Calculated properties

r2SCAN meta-GGA gives TlO(OH) (Pmn21) an E_form of -0.9 eV/atom.
r2SCANh predicts that Mo11RhSi24 (P1) has a maximum local moment m_max of 0.16 μB and a J_s of 0.02 T.
r2SCAN meta-GGA predicts that hexagonal AlHf3 (30-31) (P63/mmc) has a WF of 3.8 eV.
r2SCAN+rVV10 gives monoclinic SnZn2GeN4 (Pc) a calculated density of 6.37 g/cm3, an energy above the lowest-energy combination of other phases of 4 meV/atom and an atomisation energy per atom of 4.01 eV/atom.
r2SCAN+rVV10 gives tetragonal SiO (P4/nmm) a V/N of 11 Å³ per atom.
HSE06 hybrid DFT gives triclinic Sc7La8CaO24 (P-1) an E_form of -3.5 eV/atom.
r2SCAN meta-GGA predicts that hexagonal Al3Hf3C5 (0001) (P63/mmc) has an E_surf of 1.8 J m-2.
HSE06 hybrid DFT predicts that tetragonal Sc2Ba3O6 (I4/mmm) has a computed VBM–CBM gap of 3.4 eV.
r2SCAN+rVV10 gives orthorhombic InKSb4 (Pnma) a V/N of 35 Å³ per atom.
BEEF-vdW, on RPBE's structures gives tetragonal PtFe4 (100) (I4/m) an E_ads(H) from BEEF-vdW of -0.39 eV, an E_ads(N) from BEEF-vdW of -0.48 eV and a difference in adsorption energies ΔE_ads(H) − ΔE_ads(N) at the BEEF-vdW level of 0.09 eV.
r2SCAN meta-GGA predicts that MgCdSi2P4 (I-4) has a computed VBM–CBM gap of 1.7 eV.
r2SCAN meta-GGA predicts that cubic TaBaO3 (210) (Pm-3m) has an E_surf of 1.3 J m-2.
r2SCAN meta-GGA gives tetragonal MgBa2Si2O7 (P-421m) a calculated density of 4.24 g/cm3, an energy above the lowest-energy combination of other phases of -18 meV/atom and an atomisation energy per atom of 6.14 eV/atom. Measurements on MgBa2Si2O7 (phase not stated) find a density of 4.26 g/cm³ (Eu-doped).
derived from HSE06, and from the study of doping limits (r2SCAN, against HSE06's band edges) gives monoclinic NbBa2N3 (C2/c) a Fermi energy range ΔE_F between the two doping limits of 2.60 eV.
r2SCAN meta-GGA predicts that tetragonal GaTi2Sb3 (111) (P-4m2) has an E_surf of 0.9 J m-2.
r2SCAN meta-GGA predicts that orthorhombic InAgS2 (Pna21) has a compression modulus of 58 GPa. When InAgS2 (chalcopyrite, I-42d) is measured, the bulk modulus is 54.1 GPa.